Calculated properties

| Crystal | System | Method | Remark | Result |
|---|---|---|---|---|
| hydroxyl-covered wurtzite-type ZnO(0001) bearing 5.6 bridge-bonded OH groups per square nanometer | reacted HCl (split into Cl (on Zn) and H (on O)), at a coverage of 0.92/nm² | r²SCAN on r²SCAN+rVV10 geometries | the slab has an unscreened polarization field; other products may be lower | E_vac(with adsorbate) − E_vac(without adsorbate) 0.77 eV |
| OH-terminated m-HfO2(-111) (terminal OH: 2.3 nm⁻², bridging OH: 2.3 nm⁻²) | C atom (in C9H23HfN3; bonded to 3 H and C; one of 3 alike) of the adsorbed product of the step O-Hf(NEtMe)3* + O → O-Hf(NEtMe)2(NMeCHMe)* + OH (earlier: Hf(NEtMe)4 binds at O-H and loses NEtMe as HNEtMe), at a coverage of 0.76/nm² | r²SCAN ΔSCF on r²SCAN+rVV10 geometries | not checked against measurements; the product may have lower forms | carbon 1s core-electron binding energy shift (ΔCEBE) from the C site with 3 H and one C as bonded neighbours in an isolated TEMAH molecule -0.34 eV; initial-state part of the C 1s binding-energy shift relative to C bonded to 3 H and C in gas-phase Hf(NEtMe)4 0.81 eV; final-state part of the C 1s binding-energy shift vs. C bonded to 3 H and C in gas-phase Hf(NEtMe)4 -1.15 eV |
| hexagonal Laves phase YOs2 | (10-10) surface orientation, in-plane transport direction orthogonal to [-12-10], no grain boundaries, purely diffuse surface scattering | PBEsol + a Boltzmann size-effect model | not checked against measurements; its bulk resistivity comes from a calculation that missed its lab check; the phonons aren't converged; the lattice has imaginary phonons at 295 K in one or more functionals; the mean free path is too short for Boltzmann transport to be reliable | ρ(295 K) of a square wire, w = h = 5 nm 55.6 μΩ cm; ρ(295 K) of a square wire, w = h = 10 nm 51.6 μΩ cm; ρ(295 K) of a square wire, w = h = 20 nm 49.7 μΩ cm |
| SiH2IOCH3 + CH3OH → SiH2(OCH3)2 + HI (gas-phase protonolysis) | - | transition-state theory with Eckart tunneling on CCSD(T)//ωB97X-D3(BJ) | the same calculation in ωB97M-V missed its lab check on rates; its basis overbinds saddles with such heavy atoms, so the barrier is probably too low | log10 k at 100 °C (high-pressure limit, k in cm³ molecule⁻¹ s⁻¹) -20.9; log10 k at 200 °C (high-pressure limit, k in cm³ molecule⁻¹ s⁻¹) -19.6; log10 k at 300 °C (high-pressure limit, k in cm³ molecule⁻¹ s⁻¹) -18.8; log10 k at 400 °C (high-pressure limit, k in cm³ molecule⁻¹ s⁻¹) -18.2 |
| reaction ZrCpCl3* + H* → ZrCl3* + CpH* on Si-terminated ZrSi2(021) (axes c < a < b) | - | rev-vdW-DF2 | the saddle is only one stage's, and another may be higher; DFT didn't follow the whole path | Zr-C separation at the saddle point for the dissociating bond 2.43 Å; forming C-H bond distance at the TS 1.51 Å; imaginary frequency of the transition state (magnitude, rigid slab) 949 cm-1; q_Bader(ads) at the TS -0.29 e; ΔZPE‡ (forward) -0.11 eV |
| a single Ni adatom on Au(111) under 3% of biaxial compression | - | RPBE | not checked against measurements; the adatom is metastable, as it's lower once it enters or rearranges the surface | hopping barrier along the easiest diffusion direction 0.047 eV |
| gaseous SnFI | name: fluoroiodotin | binary-encounter-Bethe (BEB) theory on G0W0 levels//ωB97X-D3(BJ) | this method missed its lab check | peak value of the total electron ionisation cross-section Q_ion 10.5 Å² |
| amorphous InGaZnO4 cooled from the melt at 270 K/ps | O atom (neighbours Ga at 1.90 Å (which has 5 O), Ga at 2.00 Å (5 O), In at 2.16 Å (4 O); 3.54 Å from the defect) at an O vacancy with one H 3.7 Å away (charge 0; as H on metal; the missing O was bonded to 2 In and 1 Ga; the metals nearest to the vacant site are In at 2.0 Å, Zn at 2.2 Å, Zn at 2.6 Å, Zn at 2.7 Å and Ga at 2.9 Å) | HSE06 on r²SCAN geometries | not checked against measurements; a learned potential made the glass; it may ionize in a larger cell | isotropic ¹⁷O hyperfine constant a_iso -66.5 MHz; smallest-magnitude principal component of the oxygen-17 hyperfine interaction -55.4 MHz; ¹⁷O hyperfine principal value (intermediate in magnitude) -55.8 MHz; ¹⁷O hyperfine tensor eigenvalue of greatest magnitude -88.2 MHz |